DFT results

With r2SCAN+rVV10, we obtain for N incorporated on the C sublattice (NC) (site 3 of 6) in rhombohedral Sn3Si5C6Ge2 (R3m, rhombohedral) (16.7% N) a lattice parameter a of 3.256 angstrom, a c-axis length of 77.77 angstrom, an average nearest-neighbor distance at the 4-coordinate dopant site of 2.150 angstrom and a ΔV_atom/V_atom of -0.511 %.
Calculations on cubic HfZrMoZn (F-43m, cubic) with r2SCAN yield a lattice parameter a of 6.646 angstrom.
With PBEsol, we obtain for In incorporated on the Tl sublattice (InTl) in hexagonal Tl3CO3F (P63/m, hexagonal) (1 in 12) a lattice parameter a of 7.471 angstrom, a c-axis length of 5.984 angstrom, an average nearest-neighbor distance at the 8-coordinate dopant site of 2.902 angstrom and a ΔV_atom/V_atom of 0.335 %.
Calculations on tetragonal La2VPt3Si4 (P-4m2, tetragonal) with r2SCAN yield a lattice parameter a of 4.264 angstrom and a c-axis length of 10.13 angstrom.
With r2SCAN, we obtain for Ta3Si5C8 (P3m1) a lattice parameter a of 3.175 angstrom and a c-axis length of 21.62 angstrom.
With r2SCAN, we obtain for Ca incorporated on the Hg sublattice (CaHg) in trigonal HgTe (mercuric telluride) (P3221, trigonal) (1 in 12) a lattice parameter a of 4.682 angstrom, a c-axis length of 10.57 angstrom, an average nearest-neighbor distance at the 2-coordinate dopant site of 3.083 angstrom and a ΔV_atom/V_atom of 0.455 %.
Calculations on CaAl2Se4 (I422) with HSE06 yield a lattice parameter a of 7.582 angstrom, a c-axis length of 6.168 angstrom, a theoretical density of 3.839 g/cm³, a nearest-neighbor distance averaged over all atoms of 2.511 angstrom and a shortest interatomic contact of 2.395 angstrom.
With r2SCAN, we obtain for monoclinic Ba2P7I (P21/m, monoclinic) a lattice parameter a of 6.429 angstrom, a cell length b of 7.011 angstrom and a c-axis length of 12.17 angstrom.
Calculations on cubic MnIrCoAl (F-43m, cubic) with PBEsol yield a lattice parameter a of 5.834 angstrom, a theoretical density of 11.14 g/cm³, a nearest-neighbor distance averaged over all atoms of 2.526 angstrom and a shortest interatomic contact of 2.526 angstrom.
With r2SCAN, we obtain for Ti incorporated on the Nb sublattice (TiNb) in orthorhombic NbSn5 (Pmma, orthorhombic) (1 in 4) a lattice parameter a of 9.860 angstrom, a cell length b of 4.100 angstrom, a c-axis length of 7.364 angstrom, an average nearest-neighbor distance at the 9-coordinate dopant site of 2.912 angstrom and a ΔV_atom/V_atom of -0.195 %.
With r2SCAN, we obtain for Te incorporated on the Se sublattice (TeSe) in trigonal Pb5SnS5Se (P3m1, trigonal) (1 in 4) a lattice parameter a of 4.236 angstrom, a c-axis length of 20.88 angstrom, an average nearest-neighbor distance at the 6-coordinate dopant site of 3.131 angstrom and a ΔV_atom/V_atom of 0.804 %.
Calculations on tetragonal VMn2Al5 (I4/mmm, tetragonal) with r2SCAN (remark: doubtful) yield a lattice parameter a of 3.847 angstrom and a c-axis length of 15.17 angstrom.
With r2SCAN+D3(BJ), we obtain for trigonal HfZrS2Se2 (P3m1, trigonal) a lattice parameter a of 3.708 angstrom and a c-axis length of 24.13 angstrom.
Calculations on Re incorporated on the Mn sublattice (ReMn) (next to 6 Mn and 6 Ni) in rhombohedral Mn2Fe2Ni3 (R3m, rhombohedral) (25% Re) with r2SCAN yield a lattice parameter a of 2.610 angstrom, a c-axis length of 43.12 angstrom, an average nearest-neighbor distance at the 12-coordinate dopant site of 2.603 angstrom and a ΔV_atom/V_atom of 0.962 %.
Calculations on monoclinic HgZn4S4Te (Cm, monoclinic) with PBEsol yield a lattice parameter a of 6.773 angstrom, a cell length b of 3.915 angstrom, a c-axis length of 16.65 angstrom, a theoretical density of 5.450 g/cm³, a nearest-neighbor distance averaged over all atoms of 2.381 angstrom and a mean separation ⟨d⟩ between sulfur and its 4 closest neighbors of 2.366 angstrom.
Calculations on S incorporated on the O sublattice (SO) (5-fold site) in orthorhombic perovskite potassium niobium oxide (4.17% S) with r2SCAN (remark: doubtful: the cells may differ in a second way, such as a distortion that only some of them made, so their differences needn't come from the stated change) yield a lattice parameter a of 4.221 angstrom, a cell length b of 5.653 angstrom, a c-axis length of 5.664 angstrom, an average nearest-neighbor distance at the 2-coordinate dopant site of 2.385 angstrom and a ΔV_atom/V_atom of 3.853 %.